Calculated properties

According to G0W0@ωB97X-D3(BJ)//ωB97X-D3(BJ), gaseous Pt(MeCp)Me2(NH2) (name: amidodimethyl(methylcyclopentadienyl)platinum) (remark: not checked against measurements) has a binding energy of occupied level 7 (counted from the highest, with levels of like energy grouped) of 12.1 eV, a binding energy of occupied level 8 (counted from the highest, with levels of like energy grouped) of 12.5 eV, a binding energy of occupied level 9 (counted from the highest, with levels of like energy grouped) of 12.9 eV, a binding energy of occupied level 10 (counted from the highest, with levels of like energy grouped) of 13.1 eV, a binding energy of occupied level 11 (counted from the highest, with levels of like energy grouped) of 13.7 eV and a binding energy of occupied level 12 (counted from the highest, with levels of like energy grouped) of 14.0 eV.
At the BEEF-vdW on rev-vdW-DF2 geometries level, an ordered monolayer of the phosphonic acid C12H27O3P (R-PO(OH)2 → RPO3H* + H*, R = dodecyl, H* on a surface anion) on bare tetragonal SrTiO3(001), SrO-ended (4.95 molecules per nm², 3 per cell) (remark: not checked against measurements) shows a reaction energy per molecule (from the uncoated surface and the gas, negative if favourable) of -3.05 eV.
According to r²SCAN, a Zn atom (bonded to 3 O and 1 H; to 4 O without the defect; 1.77 Å from the defect) at interstitial H (charge -1; as H on metal; nearest metals Zn at 1.6 Å, Zn at 1.8 Å, Zn at 2.9 Å, In at 3.3 Å and Ga at 3.5 Å) in amorphous multicomponent oxide with In, Ga and Zn cations in a mole ratio of 1:2:1 (remark: not checked against measurements; a learned potential made the glass; usually not the lowest form at this charge; includes a lasting rearrangement of the glass; without the cell's charged background, about 0.2 eV higher per unit of positive charge; with the core hole its sign may differ) has an initial-state Zn 1s binding-energy shift (relative to its element's mean in the defect-free film) of 0.15 eV and an initial-state Zn 1s binding-energy shift (relative to the same atom without the defect) of 0.52 eV.
At the r2SCAN+rVV10 level, a single P adatom on the adsorbate-free W-terminated WC(0001) face shows a distance to the nearest W atom (at the easiest hop's saddle) of 2.31 Å, a height above the clean surface's outermost atom (at the easiest hop's saddle) of 1.86 Å, a Bader charge (at the easiest hop's saddle) of -0.82 e and a magnitude of its Hirshfeld spin moment (at the easiest hop's saddle) of 0.00 μB.
At the PBEsol ΔSCF on r2SCAN+rVV10 geometries level, a surface Co atom (bonded to 9 Co, and to Cl of the adsorbate; 0.1 Å above the adsorbate-free surface's top heavy atom; one of 4 alike) beside reacted WOCl4 (split into Cl3OW (on Co) and Cl (on Co)) on adsorbate-free Co (0001) facet (adsorbed at an areal density of 1.19/nm²) (remark: its lab check passed, but had no case like this; other products may be lower; about the mean of a spin-split line) shows a core-level Co 2p3/2 binding-energy shift (relative to the substrate's own line) of -0.20 eV.
At the r2SCAN+rVV10 level, the etch step (*Ge)2(*GeH)Ge(SH) + H2O(g) → (*Ge)2Ge(OH)(SH) + *GeH2 (H2O breaking the Ge-Ge dimer bond) on SH,H-co-terminated Ge(100)-(2×1), one SH and one H per dimer, with same-side placement of every SH in the row (initial geometry of the site Ge: Ge–S 2.26 Å, Ge–Ge 2.45, 2.46 and 2.50 Å, 1.28 nm² in-plane cell) shows a length of the new Ge-O bond in the product of 1.81 Å and a length of the new Ge-H bond in the product of 1.53 Å.
According to transition-state theory on RPBE with r2SCAN+rVV10's prefactor, an isolated Zn adatom on Cu(111) (remark: the same calculation in r2SCAN+rVV10 missed its lab check on barriers; only a scale, as the barrier is under 3 kT) has a rate per path of hopping in the easiest direction (25 °C) of 2.9e+11 s⁻¹, a rate per path of hopping in the easiest direction (100 °C) of 4e+11 s⁻¹, a rate per path of hopping in the easiest direction (250 °C) of 6e+11 s⁻¹ and a rate per path of hopping in the easiest direction (400 °C) of 7.5e+11 s⁻¹.
According to r2SCAN+rVV10, the etch step *TiI2 + *I → TiI3(g) (the Ti is an adatom, and takes I from the terrace) on Ti(0001) with 3.4 I per nm² on its terrace (1.19 nm² cell) (remark: not checked against measurements; r2SCAN+rVV10's magnetism here may be an artefact; the open-shell product is less sure) has a reaction energy (to the separated products) of 5.68 eV and a desorption energy of the gaseous product (from its lowest adsorbed form found) of 5.62 eV.
According to rev-vdW-DF2//r2SCAN+rVV10, HNMe2 adsorbed on GaN(0001), with three F for every four top Ga atoms (coverage 0.95 per nm², intact) (remark: not checked against measurements; the slab has an unscreened polarization field; a bond of the surface opens) has an adsorption energy (negative if bound) of -2.11 eV.
At the r2SCAN+rVV10 level, one He atom in non-crystalline GeSe₂ (solute at rest in its lowest-energy site in one amorphous cell, centred 3.45 Å from the nearest atom of the solute-free host, minimum solute–host separation r(He–Se) = 3.47 Å) (remark: a learned potential made the glass) shows a Bader charge of He of -0.02 e, a largest displacement of an atom of the glass of 0.05 Å and a strain energy of the glass of 0.00 eV.
At the r²SCAN level, a substitutional fluorine impurity at the oxygen site paired with a substitutional carbon impurity at the oxygen site in quartz (silicon(IV) oxide) (P3₂21) (spin state with total moment 1 μB for defect charge 0 and 0 μB for defect charge -1) (remark: this method missed its lab check) shows a transition level above valence band (0/-1) of 3.63 eV and a transition level below conduction band (0/-1) of 2.97 eV.
At the r²SCAN level, the bound Br–vacancy pair, with the vacancy on the N site, in AlN₂Ti (I4₁/amd) (Br, neighbours 3×Al, 3×Ti, 10×N, cost of the vacancy included, Br extracted from HBr liberating H₂, removed N returned to the pure element) (remark: not checked against measurements) shows a solution energy (without zero-point energy) of 8.49 eV and a solution energy (with zero-point energy) of 8.51 eV.